When HfSiC2 (P3m1) is calculated with PBE+SOC, the hole effective mass (harmonic mean over directions) is 0.835 m_0.

When AlBN2 (Pmm2) (at p = 4 GPa) is calculated with rev-vdW-DF2, the calculated minimum vertical band gap is 2.511 eV.

We ran DFT-LDA on CdMnSeTe (R3m) (uniaxial strain ε = +1% along [0001]) (remark: not the ground state) and found that its atomic volume is 28.4 Å3/atom.

We ran PET-OMAD-S (machine-learned potential) on potassium azide (P4/mmm) and found that its lowest optical-branch frequency at the BZ center (negative for an imaginary mode) is 92.40 1/cm.